CuGe2As3 [Cc], (001) surface by r²SCAN → E_ads(H) from r2SCAN -0.56 eV, r2SCAN E_ad(CH3) -0.11 eV, r²SCAN adsorption energy difference ΔE_H − ΔE_CH3 -0.45 eV
VSnO2 (0001) [R-3m, No. 166] by r²SCAN → E_ads(H) from r2SCAN -0.32 eV
Ta3Hf2B6 (010) [Cmmm, No. 65], slab: large by r²SCAN → E_ads(H) from r2SCAN -1.10 eV
RuZr5Sb3 (10-10) [P63/mcm, No. 193] by r²SCAN → E_ads(H) from r2SCAN -1.176 eV
Nb4B3C2 (010) [Cmcm, No. 63] by r²SCAN → E_ads(H) from r2SCAN 0.21 eV
ZnPd5Se (001) [P4/mmm, No. 123] by r²SCAN → E_ads(H) from r2SCAN -0.74 eV, r2SCAN E_ad(CO) -1.88 eV, r²SCAN adsorption energy difference ΔE_H − ΔE_CO 1.14 eV
Sn4LiSe5 (100) [I4/m, No. 87] by r²SCAN → E_ads(H) from r2SCAN 0.303 eV, r2SCAN E_ad(CO) -0.33 eV, r²SCAN adsorption energy difference ΔE_H − ΔE_CO 0.64 eV
Mo15Se19 (10-10) [P63/m, No. 176] by r²SCAN → E_ads(H) from r2SCAN -0.01 eV, E_ads(S) from r2SCAN -0.05 eV, r2SCAN adsorption energy of H relative to that of S 0.04 eV